1. K2Zn3N2Te in P6/mmm, at 1 GPa: LDA calculated energy gap 0.9 eV
2. wurtzite SiGe in P63mc, +2% uniaxial strain along [1-100], other dimensions held: PBE (remark: doubtful: the gap is so narrow that the bands may be crossed or inverted) calculated energy gap 0.1 eV; vs measured: Si0.5Ge0.5 (alloy, amorphous): optical gap = 1.43 eV (film, hydrogenated a-Si,Ge:H, about 50 at.% Ge, magnetron sputtered, Tauc plot)
3. cubic O6 P1 Pb2 Sb1 in Fm-3m: PBE0@PBE calculated energy gap 3.6 eV
4. tetragonal Ge9 Si1 in I-4m2, +2.4% biaxial strain in the (001) plane, other dimensions held: HSE06 calculated energy gap 0.4 eV
5. trigonal Al1 As1 Ga2 P2 in P3m1, +2% uniaxial strain along [1-100]: PBE calculated energy gap 1.1 eV
6. orthorhombic Ba1 Ca1 O6 Ti2 in Amm2, +2% biaxial strain in the (001) plane: PBE calculated energy gap 2.2 eV
7. S2 Sn1, 2D sheet: HSE06 calculated energy gap 2.4 eV
8. monoclinic Al1 Ga1 N2 in Cm, Cm order with 44% unlike pairs: B3LYP calculated energy gap 4.7 eV
9. orthorhombic Mo3 Se8 W1 in Pmm2, +2.4% shear strain between [100] and [010]: PBE calculated energy gap 0.8 eV
10. hydrophilite (CaCl2): PBEsol calculated energy gap 5.4 eV; vs measured: band gap = 10.5 eV (single crystal, XPS and quantum yield)
11. rutile TiO2 in P42/mnm, +0.5% biaxial strain in the (001) plane: WC calculated energy gap 1.9 eV; vs measured: unstrained TiO2 (rutile, P42/mnm): band gap = 3.1 eV (bulk)
12. monoclinic Al1 N8 Sc1 Y6 in C2/m, -3% uniaxial strain along [001], other dimensions held: PBEsol (remark: doubtful: the gap is so narrow that the bands may be crossed or inverted) calculated energy gap 0.0 eV
13. Heusler Ru2FeSi, on the lattice of Ru2GeSi: PBE calculated energy gap 0.0 eV
14. orthorhombic K2 S3 in Cmc21, +3% biaxial strain in the (001) plane, other dimensions held: PBEsol calculated energy gap 1.2 eV
15. Cu3Ag3Sn2 in Pmm2, +1% biaxial strain in the (001) plane: LDA calculated energy gap 0.0 eV
16. monoclinic Mo1 O6 W1 in P21, +2% biaxial strain in the (001) plane, other dimensions held: PBEsol calculated energy gap 1.2 eV